Simulation summary

[DFT (r2SCAN)] Cu2ZrTeSeS (space group C2/m): DOS-weighted average of E − E_VBM over occupied Te 5p states = -3.65 eV, Se 4p orbital occupancy per atom = 4.6, DOS-weighted average of E − E_VBM over occupied Se 4p states = -3.75 eV, S 3p orbital occupancy per atom = 4.7, DOS-weighted average of E − E_VBM over occupied S 3p states = -4.09 eV